Within SevenNet-l3i5 (machine-learned potential), Rb3SbF6 [R3] (+2% biaxial strain in the (0001) plane, other dimensions held) is found to have a strain energy of 3.808 meV per atom and an avg. in-plane stress (+ = tension) of 1.311 GPa.
Within LDA, SrCuSeF [No. 129] (biaxial ε∥ = +1.5%, (001) plane) (remark: doubtful) is found to have an orientationally averaged effective hole mass (harmonic average) of 0.591 m_0.
gallium(III) telluride [No. 44] was studied in CHGNet 0.3.0 (machine-learned potential), where its atomic volume equals 31.7 Å³ per atom.
Within MS-PBEl, Al₈C₂S₇O [No. 8] (biaxial ε∥ = +0.75%, (010) plane) is found to have an atomic volume of 19.2 Å³ per atom.